First-principles data

HSE06 on r2SCAN geometries gives an O atom (bonded to 1 In and 2 Ga; 3.68 Å from the defect) at interstitial H (charge +1; as a hydroxyl; nearest metals Ga at 2.4 Å, Ga at 2.5 Å, Ga at 3.2 Å, Ga at 3.2 Å and In at 3.5 Å) in amorphous In-Ga-Zn oxide (In:Ga:Zn = 2:3:1) (remark: such values missed their lab check; a learned potential made the glass; includes a lasting rearrangement of the glass) a ¹⁷O quadrupolar coupling constant C_Q of 4.57 MHz.
optB88-vdW//rev-vdW-DF2 gives the reaction Rh(acac)(cod)* → Rh(cod)* + acac* on Rh(111) precovered with 5.7 CO per nm² (1.57 nm² cell, acac: acetylacetonate, cod: 1,5-cyclooctadiene) (remark: the same calculation in rev-vdW-DF2 missed its lab check on clean surfaces' barriers; DFT didn't follow the whole path; the clean surface's value is doubtful) a TS energy shift, covered minus clean surface, gas-referenced of -0.35 eV.
r²SCAN gives a recoiling Hf atom in HfO2 (monoclinic baddeleyite structure, axes a < b < c, β = 99°, bonded to 7 O, 192-atom cell at 0 K, kicked about 3° off the line of one of its bonds, towards that neighbour, 3° from pointing at a bonded neighbour, 112° from the c axis, on a line that passes 0.2 Å from the O atom 2.0 Å ahead, one trajectory after a recoil of 51.4 eV) (remark: not checked against measurements) a stored energy of the relaxed damage of 13.37 eV.
r2SCAN on HSE06 geometries gives a defect pair of the O self-interstitial and a Hf substitutional on La in hexagonal lanthanum(III) oxide (P-3m1, no. 164) (charge 0, spin 1/2, about Cs symmetry, nucleus: Hf with 5 O at 2.00 to 2.11 Å, part of the defect, 3.32 Å from the atom with the most spin) (remark: this charge is never the stable one) a spin density integrated over the atom's Voronoi cell of 0.000 electrons.
r2SCAN+rVV10 gives the band of the symmetric Si-O stretch of O bonded to Mo and Si (mixed with the Si-O stretch of O bonded to Mo and Si; Mo-O stretch of O bonded to Mo and Si; one mode per cell) at the reacting site after the step O-H* + (O)2MoCl3* → (O)3MoCl2* + HCl (earlier: MoCl5 binds at O-H and loses Cl as HCl, then the grafted group loses Cl as HCl to another O-H) on a-SiO2 with 4.1 surface OH sites per nm² (simulation cell of 1.5 nm²) (remark: one small patch, and a learned potential made the glass; the product may have lower forms) a ⟨d⟩ of the stretching bonds of 1.635 angstrom, a Cartesian IFC between the bonded atoms in the bond direction of 23.7 eV/Å² and an assigned motion's contribution to the vibrational band of 33 %.
r2SCAN+rVV10 predicts that the reaction WF6 → WF5* + F* (dissociative adsorption) on O-precovered W(110) (0.5 ML, 3-fold hollows, 2×1 overlayer) (surface supercell of 1.13 nm²) (remark: a structure isn't fully relaxed; the saddle covers only part of the step; the saddle may be that of another motion) has a TS bond length of the W–F bond that is cleaved of 2.97 angstrom and a lower bound on the magnitude of the imaginary frequency at the transition state of 50 cm-1.
LAK on r2SCAN geometries gives an O atom (bonded to 1 Ga and 2 Zn; 1.56 Å from the defect) at interstitial H (charge -1; as a hydroxyl; nearest metals Zn at 2.3 Å, Zn at 2.4 Å, Ga at 2.6 Å, Zn at 2.6 Å and In at 3.0 Å) in amorphous In-Ga-Zn-O (In:Ga:Zn = 1:3:6) (remark: such values missed their lab check; a learned potential made the glass; metals trap two of the electrons, and in HSE06 such forms are almost never as stable as charge +1; includes a lasting rearrangement of the glass) a ¹⁷O quadrupolar coupling constant C_Q of 3.48 MHz.
optB88-vdW//rev-vdW-DF2 gives Al(CH3)2(Cp)* ⟶ Al(CH3)2* + (Cp)* on Al/Ir-terminated IrAl (110) (remark: the same calculation in rev-vdW-DF2 missed its lab check; an adsorbate's ring lies on the surface, and has nearly left its metal) a reaction barrier measured from the adsorbed reactant of 0.49 eV.
r2SCAN+rVV10 gives the etch step *AlBr + HBr(g) → *AlBr-Br + H (on 1 Br) (HBr splitting its H-Br bond; once the site has reacted with 1 HBr) on clean a-Al2O3 surface (Al site with starting neighbours O 1.71 Å, O 1.79 Å, O 1.82 Å, Br 2.27 Å, cell area 1.11 nm²) (remark: one patch of a glass that a learned potential made; charges from the smooth valence density) a Bader charge on the reacting Al in the TS of 2.46 e, a Bader charge on the reacting O in the TS of -1.64 e, a Bader charge on the reacting Br in the TS of -0.38 e and a Bader charge on the reacting H in the TS of 0.26 e.
r2SCAN+rVV10 gives monoclinic ZrO2(-111), hydroxylated, with 4.5 bridging OH groups per square nanometre (cell area 1.33 nm²) a slab VBM vs. vacuum of -6.50 eV and an E_CBM − E_vac of the slab of -2.13 eV.
r²SCAN gives vacancy-assisted Ge migration in rhodium aluminide (Pm-3m, no. 221) (substitutional on the Al site, paired with V_Al) a Q_Bader(Ge), lowest-energy state of 0.38 e, a Ge magnetic moment in the lowest-energy configuration of 0 μ_B, a relaxation volume in the lowest-energy state of -5.2 Å^3, a shortest Ge-Rh distance in the lowest-energy state of 2.52 angstrom and a shortest Ge-Al distance in the lowest-energy state of 3.01 angstrom.
LC-ωPBE-D3(BJ)/SMD//B3LYP-D4 gives H2O2/F⁻ oxidation of the Si-Si bond in the silicon cluster model SiH2F-SiH3, in water (3 more explicit waters, c(etchant) = 1 mol/L, etchant preassembled, oxidation in multiple steps) (remark: this method missed its lab check) an overall free-energy barrier ΔG‡ (25 °C, largest climb from the reactants or any earlier minimum, even an off-pathway one) of 75.2 kJ mol⁻¹ and a log₁₀(k_TST/s⁻¹) per bond (25 °C, [preassociated etchant] = 1 M) of -0.4.
BEEF-vdW on rev-vdW-DF2 geometries predicts that an ordered monolayer of the thiol C6H5F9S (R-SH → RS* + ½ H2, R = 1H,1H,2H,2H-perfluorohexyl) on (111) face of bare iridium (grafting density 2.62 molecules/nm², 1 per simulation cell) (remark: not checked against measurements) has a work function Φ of the uncoated substrate of 5.72 eV.
HSE06 on r2SCAN geometries gives Tl-doped ZnO (P63mc, 2.78% of Zn sites substituted, 1.2×10²¹ cm⁻³) (periodic array of neutral dopants, at the undoped r2SCAN lattice, no spin-orbit coupling) (remark: not checked against measurements; unreliable, as the coarse k-mesh may polarize the carriers falsely; its carriers are neither clearly free nor bound) an energy of the minority-spin valence band edge relative to the majority-spin edge of 0.033 eV.
rev-vdW-DF2 gives the reaction Al(CH3)3* → Al(CH3)2* + CH3* on Mo(321) precovered with 3.0 (CH3)3CN per nm² (1.67 nm² cell) (remark: this method missed its lab check on clean surfaces' barriers; the layer has a lower arrangement that the search missed; the layer rearranges into a higher form than its reference, and a lower one may exist; the search may have missed a lower arrangement of the layer; the clean surface's cell may differ in width; the clean surface's value is doubtful) a TS energy shift, covered minus clean surface, gas-referenced of 1.51 eV.
HSE06 ΔSCF on r2SCAN geometries gives an O atom (neighbours Zn at 1.93 Å (which has 4 O), In at 2.13 Å (6 O), In at 2.20 Å (5 O); 2.59 Å from the defect) at interstitial H (charge -1; as H on metal; nearest metals In at 1.9 Å, In at 2.1 Å, Zn at 2.7 Å, Zn at 2.9 Å and In at 3.1 Å) in amorphous In-Ga-Zn oxide (In:Ga:Zn = 5:1:6) (remark: not checked against measurements; a learned potential made the glass; usually not the lowest form at this charge; without the cell's charged background, about 0.2 eV higher per unit of positive charge) a ΔBE(O 1s) relative to the O mean in the defect-free film of -0.95 eV.
LAK on r2SCAN geometries predicts that an O atom (bonded to 2 Ga and 1 Zn; 3.03 Å from the defect) at an O vacancy (charge 0; the missing O was bonded to 2 Ga and 1 Zn; nearest metals Ga at 1.5 Å, Ga at 1.5 Å, Zn at 2.3 Å, Ga at 2.9 Å and Ga at 3.3 Å) in a-GaZnO (Ga:Zn = 2:1) (remark: such values missed their lab check; a learned potential made the glass; the sign means little, as η is near 1) has a ¹⁷O quadrupolar coupling constant C_Q of -4.34 MHz.
LAK on r2SCAN geometries predicts that an O atom (bonded to 2 Ga and 1 Zn; 3.14 Å from the defect) at interstitial H (charge -1; as a hydroxyl; nearest metals Ga at 2.4 Å, Ga at 2.5 Å, Ga at 2.5 Å, Ga at 2.6 Å and Zn at 2.6 Å) in a-GaZnO (Ga:Zn = 5:1) (remark: such values missed their lab check; a learned potential made the glass; metals trap two of the electrons; includes a lasting rearrangement of the glass) has a ¹⁷O quadrupolar coupling constant C_Q of 5.62 MHz.
optB88-vdW on rev-vdW-DF2 geometries predicts that an ordered monolayer of the phosphonic acid C12H27O3P (R-PO(OH)2 → RPO3H* + ½ H2, R = dodecyl) on uncoated RuAl(110) substrate (grafting density 3.99 molecules/nm², 1 per simulation cell) (remark: this kind of calculation missed its lab check; r2SCAN+rVV10's magnetism here may be an artefact; such changes were mostly too negative; noisy by about 0.05 eV) has a work function shift relative to the uncoated surface of -1.77 eV.
r2SCAN ΔSCF on r2SCAN+rVV10 geometries predicts that an F atom (bonded to Ti of the surface) of reacted NF3 (split into F2HN (with H from the slab, with no bond to the surface) and F (on Ti)) on TiN(111) with a full NH adlayer extending the nitrogen sublattice (surface coverage 1.08 nm⁻²) (remark: not checked against measurements; an idealized termination; other products may be lower) has a F 1s binding energy shift relative to F bonded to N in gas-phase NF3 (work function of the adsorbate-free surface added) of -7.30 eV, a F 1s BE shift, initial-state part (adsorbate-free surface WF added, reference: F bonded to N in gas-phase NF3) of -4.51 eV and an electronic relaxation part of the work-function-corrected fluorine 1s XPS shift vs. F attached to N in NF3 vapour (Φ of the adsorbate-free surface added) of -2.79 eV.
HSE gives a defect pair of a Mg substitutional on Al and a Ca substitutional on Al in 2H-aluminum nitride (charge -1, spin 1/2, about Cs symmetry, nucleus: N with 4 Al at 1.86 to 1.91 Å, 2.8 Å from the atom with the most spin, mean of 2 alike) a smallest-magnitude principal value of the ¹⁴N hyperfine tensor of 1.28 MHz, a ¹⁴N HFC principal value Aii (second largest in magnitude) of 1.30 MHz, a largest-magnitude principal value of the ¹⁴N hyperfine tensor of 9.55 MHz and a core polarisation term of the ¹⁴N isotropic HFCC of -2.57 MHz.
transition-state theory on RPBE-D3(0) on r2SCAN+rVV10 geometries gives one chlorine atom on suspended monolayer 1H-WS2 with a single top-side sulfur vacancy (remark: not checked against measurements; bonds of the sheet break open; the atom probably desorbs more easily than it passes; rough, by a factor of ten or more; no tunnelling) a log10 of the barrier-crossing rate through the sheet in s⁻¹, guest landed from above, 25 °C of -115.9 and a log10 of the barrier-crossing rate through the sheet in s⁻¹, guest landed from above, 400 °C of -44.2.
RPBE on r2SCAN geometries gives vacancy-assisted Mn migration in Ti2AlN (P6_3/mmc, no. 194) (substitutional on the Al site, paired with V_Al) (remark: not checked against measurements) an impurity–vacancy binding energy (positive if attractive) of -0.04 eV.
r2SCAN+rVV10//rev-vdW-DF2 predicts that the step SiH4* + I* -> SiH3* + HI* on Si-terminated tetragonal MoSi2(112) at 5.6 I per nm² precoverage (A = 1.24 nm²) (remark: not checked against measurements; the surface itself rearranges; the layer rearranges into a higher form than its reference, and a lower one may exist; the search may have missed a lower arrangement of the layer) has a ΔEr (each adsorbed species calculated separately) of 0.52 eV.
RPBE//rev-vdW-DF2 predicts that Ni(CO)4* → Ni(CO)3* + CO* on CH3-precovered (5.3 nm⁻²) Al/Ni-terminated NiAl(110) (A = 0.94 nm²) (remark: any barrier to entering the layer is left out) has a transition-state level on the energy profile, with the gas-phase reactant as zero of 0.50 eV.
r²SCAN predicts that a free-standing 1.26 nm thick (101) film of Ru2Al3 (I4/mmm) (21 atomic layers, both faces Al-terminated and cut 0.58 Å above the next Al layer, 300 K, current along [010]) (remark: not checked against measurements) has a width-normalised ballistic conductance for a chemical potential shift of -0.2 eV of 10.3 G₀/nm, a width-normalised ballistic conductance for a chemical potential shift of -0.1 eV of 8.65 G₀/nm, a width-normalised ballistic conductance for a chemical potential shift of +0.1 eV of 8.00 G₀/nm and a width-normalised ballistic conductance for a chemical potential shift of +0.2 eV of 6.88 G₀/nm.
LDA predicts that a bilayer of H-MoSTe (Te-Mo-S from the bottom) on H-MoSTe (S-Mo-Te from the bottom) in AbA BaB stacking (anion positions in capital letters, lowest atomic plane first) (remark: not checked against measurements) has an interlayer gap Δz between the interfacial atomic planes of 3.376 angstrom, an interlayer shear mode of rigid layers of 24.3 cm-1 and a rigid-layer compressional mode frequency of 31.2 cm-1.
r²SCAN predicts that diamond (Fd-3m) with Bi_C defects at a concentration of 5.5×10²¹ cm⁻³ (site fraction 3.12%) (neutral dopants on a regular lattice, r2SCAN cell of the dopant-free crystal, SOC off) (remark: not checked against measurements; its carriers are neither clearly free nor bound) has a doping-induced shift of the lowest sublevel of the split valence band edge of -1.618 eV, a share of the valence-band-edge spectral weight in the lowest split level of 25 %, a doping-induced shift of the second-lowest sublevel of the split valence band edge of 0.548 eV and a spectral weight of the second-lowest VBM-derived level of 64 %.
r²SCAN predicts that dissolved Ge in Ta2C (P-3m1) (rich limits set by the pure elements or spontaneous vacancies, ignoring other compounds) (remark: not checked against measurements) has an equilibrium Ea for interstitial diffusion from the ground-state site, Ta-rich of 5.50 eV and an equilibrium Ea for interstitial diffusion from the ground-state site, C-rich of 6.01 eV.
ωB97M-V//ωB97X-D3(BJ) gives the protolytic cleavage of a ligand from ReF6 by (CH3)2NNH2 yielding Re(CH3N(CH3)NH)F5 and HF in the gas phase an Eckart κ(T) for the highest transition state at T = 100 °C of 1, an Eckart κ(T) for the highest transition state at T = 200 °C of 1, an Eckart κ(T) for the highest transition state at T = 300 °C of 1 and an Eckart κ(T) for the highest transition state at T = 400 °C of 1.
r2SCAN+rVV10 predicts that the etch step (*N)SiF3 + HF(g) + HF(g) → *NH + HF(g) + SiF4(g) (HF breaking the last Si-N back bond, with a second HF as the proton's relay; once the site has reacted with 2 HF) on β-Si3N4(0001) with 6.0 OH and 6.0 NH per nm² (1.50 nm² cell) (remark: this method missed its lab check on barriers; the surface is metastable, as it has a lower form) has an ETS (relative to separated reactants) of 0.24 eV.
HSE06 on r2SCAN+rVV10 geometries gives a CuInP2S6-type monolayer of AgLaP2S6 (in a form with no polar shift, on the polar form's lattice) (remark: not checked against measurements) a total energy referenced to the polar configuration of 155.84 meV per 10-atom cell.